Computed values

At the r2SCAN molecular dynamics level, one impact of a neutral 35 eV Ar atom on bare (100) face of Si with tilted dimers in p(2×2) periodicity (incident along the normal, aimed at a point 0.1 Å from the highest Si atom, on a line that passes 0.10 Å from Si at the top and 1.82 Å from Si 1.4 Å below the top, slab at 0 K, depths below the host's highest atom, negative above it) (remark: one trajectory, not a mean) shows a kinetic energy of the projectile at t = 1 fs of 34.99 eV, a kinetic energy of the projectile at t = 6 fs of 34.82 eV, a kinetic energy of the projectile at t = 11 fs of 33.91 eV, a kinetic energy of the projectile at t = 16.2 fs of 31.05 eV, a kinetic energy of the projectile at t = 22 fs of 13.99 eV and a kinetic energy of the projectile at t = 42 fs of 0.74 eV.

At the r2SCAN molecular dynamics level, one impact of a neutral 14.3 eV Xe atom on bare Pt(111) (incident at 45° from the normal, on a line that passes 1.84 Å from Pt at the top and 1.91 Å from Pt at the top, slab at 0 K, depths below the host's highest atom, negative above it) (remark: one trajectory, not a mean) shows a kinetic energy of the projectile at t = 90.2 fs of 9.48 eV, a kinetic energy of the projectile at t = 108.2 fs of 7.40 eV, a kinetic energy of the projectile at t = 116.3 fs of 6.22 eV, a kinetic energy of the projectile at t = 129.3 fs of 6.25 eV, a kinetic energy of the projectile at t = 170.5 fs of 7.04 eV and a kinetic energy of the projectile at t = 210.8 fs of 7.09 eV.

At the r2SCAN molecular dynamics level, one impact of a neutral 25 eV Ar atom on bare Mo(110) slab (incident along the normal, aimed at a point 0.1 Å from the middle of the widest gap between the top atoms, on a line that passes 1.56 Å from Mo at the top and 1.72 Å from Mo at the top, slab at 0 K, depths below the host's highest atom, negative above it) (remark: one trajectory, not a mean) shows a kinetic energy of the projectile at t = 48.8 fs of 1.11 eV, a kinetic energy of the projectile at t = 116.5 fs of 1.88 eV, a kinetic energy of the projectile at t = 137.1 fs of 2.28 eV, a kinetic energy of the projectile at t = 156.3 fs of 2.44 eV and a kinetic energy of the projectile at t = 193.9 fs of 2.49 eV.

At the r2SCAN molecular dynamics level, one impact of a neutral 25 eV He atom on bare W(100) (incident along the normal, on a line that passes 0.81 Å from W at the top and 1.67 Å from W 1.5 Å below the top, slab at 0 K, depths below the host's highest atom, negative above it) (remark: one trajectory, not a mean) shows a kinetic energy of the projectile at t = 12.5 fs of 20.84 eV, a kinetic energy of the projectile at t = 14.6 fs of 19.05 eV, a kinetic energy of the projectile at t = 22.4 fs of 11.49 eV, a kinetic energy of the projectile at t = 27.5 fs of 0.29 eV, a kinetic energy of the projectile at t = 30.2 fs of 8.65 eV and a kinetic energy of the projectile at t = 41.2 fs of 16.45 eV.

At the r2SCAN molecular dynamics level, one impact of a neutral 5 eV H atom on rearranged form of amorphous SiO2 with F (incident along the normal, on a line that passes 0.56 Å from F 1.4 Å below the top and 0.92 Å from Si 2.3 Å below the top, slab at 0 K, depths below the host's highest atom, negative above it) (remark: one trajectory, not a mean; a learned potential made the glass) shows a kinetic energy of the projectile at t = 13 fs of 3.73 eV, a kinetic energy of the projectile at t = 15.3 fs of 4.14 eV, a kinetic energy of the projectile at t = 22 fs of 4.19 eV, a kinetic energy of the projectile at t = 29.2 fs of 3.38 eV, a kinetic energy of the projectile at t = 37.5 fs of 0.89 eV and a kinetic energy of the projectile at t = 46.2 fs of 3.58 eV.

At the r2SCAN molecular dynamics level, one impact of a neutral 15 eV Ar atom on monolayer of MoS2 (incident along the normal, aimed at a point 0.1 Å from the highest atom, which is S, on a line that passes 0.10 Å from S at the top and 1.73 Å from Mo 1.6 Å below the top, slab at 0 K, depths below the host's highest atom, negative above it) (remark: one trajectory, not a mean) shows a kinetic energy of the projectile at t = 1.3 fs of 15.01 eV, a kinetic energy of the projectile at t = 8.9 fs of 14.91 eV, a kinetic energy of the projectile at t = 16.7 fs of 13.88 eV, a kinetic energy of the projectile at t = 25.1 fs of 8.78 eV, a kinetic energy of the projectile at t = 29.4 fs of 4.99 eV and a kinetic energy of the projectile at t = 56.8 fs of 0.18 eV.

According to r2SCAN molecular dynamics, one impact of a neutral 25 eV Cl atom on bare monoclinic HfO₂(-111) slab (incident along the normal, on a line that passes 0.80 Å from O 1.2 Å below the top and 1.59 Å from Hf 1.2 Å below the top, slab at 0 K, depths below the host's highest atom, negative above it) (remark: one trajectory, not a mean) has a kinetic energy of the projectile at t = 31.2 fs of 7.26 eV, a kinetic energy of the projectile at t = 40.4 fs of 4.49 eV, a kinetic energy of the projectile at t = 90.2 fs of 0.80 eV, a kinetic energy of the projectile at t = 116.6 fs of 1.21 eV, a kinetic energy of the projectile at t = 140.2 fs of 1.22 eV and a kinetic energy of the projectile at t = 203.8 fs of 0.51 eV.

At the r2SCAN molecular dynamics level, one impact of a neutral 5 eV F atom on bare Ru(0001) slab (incident along the normal, aimed at a point 0.1 Å from the highest Ru atom, on a line that passes 0.10 Å from Ru at the top and 1.48 Å from Ru 2.0 Å below the top, slab at 0 K, at the moment of the greatest force on the projectile) (remark: the total energy wasn't well conserved; one trajectory, not a mean) shows a projectile kinetic energy Ek of 0.03 eV.

According to r2SCAN molecular dynamics, one impact of a neutral 25 eV Ar atom on restructured model of amorphous Si₃N₄ containing NH₂ and NH (incident along the normal, aimed at a point 0.1 Å from the middle of the widest gap between the top atoms, on a line that passes 1.87 Å from H 2.1 Å below the top and 0.54 Å from N 3.1 Å below the top, slab at 0 K, depths below the host's highest atom, negative above it) (remark: the total energy wasn't well conserved; one trajectory, not a mean; a learned potential made the glass) has a kinetic energy of the projectile at t = 1.2 fs of 25.04 eV, a kinetic energy of the projectile at t = 7.1 fs of 25.00 eV, a kinetic energy of the projectile at t = 13 fs of 24.32 eV, a kinetic energy of the projectile at t = 19.2 fs of 20.23 eV, a kinetic energy of the projectile at t = 24.8 fs of 11.82 eV and a kinetic energy of the projectile at t = 27.8 fs of 8.10 eV.

At the r2SCAN molecular dynamics level, one impact of a neutral 5 eV Ar atom on graphite(0001) (incident at 45° from the normal, on a line that passes 2.00 Å from C at the top and 1.01 Å from C at the top, slab at 0 K, depths below the host's highest atom, negative above it) (remark: the total energy wasn't well conserved; one trajectory, not a mean) shows a kinetic energy of the projectile at t = 1.3 fs of 5.03 eV, a kinetic energy of the projectile at t = 15.6 fs of 4.96 eV, a kinetic energy of the projectile at t = 28.6 fs of 4.56 eV, a kinetic energy of the projectile at t = 44.2 fs of 3.31 eV, a kinetic energy of the projectile at t = 52 fs of 2.61 eV and a kinetic energy of the projectile at t = 62.4 fs of 2.26 eV.

According to r2SCAN molecular dynamics, one impact of a neutral 25 eV Ar atom on clean Si₀.₅Ge₀.₅(100) p(2x2) slab with tilted dimers (incident along the normal, aimed at a point 0.1 Å from the highest atom, which is Ge, on a line that passes 0.09 Å from Ge at the top and 1.84 Å from Ge 1.7 Å below the top, slab at 0 K, depths below the host's highest atom, negative above it) (remark: one trajectory, not a mean) has a kinetic energy of the projectile at t = 54.6 fs of 1.84 eV.

According to r2SCAN molecular dynamics, one impact of a neutral 75 eV Ar atom on bare Cu(111) slab (incident along the normal, aimed at a point 0.1 Å from the highest Cu atom, on a line that passes 0.10 Å from Cu at the top and 1.36 Å from Cu 2.1 Å below the top, slab at 0 K, depths below the host's highest atom, negative above it) (remark: the pseudopotentials make the closest collision's repulsion too high; one trajectory, not a mean) has a kinetic energy of the projectile at t = 24.4 fs of 5.56 eV, a kinetic energy of the projectile at t = 35.3 fs of 6.69 eV, a kinetic energy of the projectile at t = 46.5 fs of 7.02 eV, a kinetic energy of the projectile at t = 58.3 fs of 7.14 eV, a kinetic energy of the projectile at t = 69 fs of 7.16 eV and a kinetic energy of the projectile at t = 80 fs of 7.17 eV.